At the r2SCAN+rVV10 level, a surface Al atom (bonded to 6 Ru and 3 Al, and to Cl of the adsorbate; level with the adsorbate-free surface's top heavy atom; one of 3 alike) beside reacted SiMeCl3 (split into CH3Si (on Al and Ru) and 3 × Cl (on Al and Ru)) on clean RuAl(110) surface (coverage = 1.00/nm2) (remark: other products may be lower) shows a smallest bonded Al–Ru distance of 2.51 Å, a largest bond length d(Al–Ru) of 2.68 Å, a shortest Al–Al bond of 2.90 Å, a maximum Al–Al bond length of 2.98 Å and an Al(surface)-Cl(adsorbate) bond distance of 2.42 Å.